According to r2SCAN, the (101) surface of MnFeGe2 (P21) has a work function of 4.66 eV.